SiO2 on (111) silicon, Si dangling bond (backed by three Si, a centre of the Pb family) near the interface, depth in Si = 1.1 Å, relative to interface 1; HISS (remark: one site in one model; the same calculation in HSE06 failed its lab check); (+1/0) charge transition level above the Si VBM: 0.24 eV; (0/-1) charge transition level above the Si VBM: 1.40 eV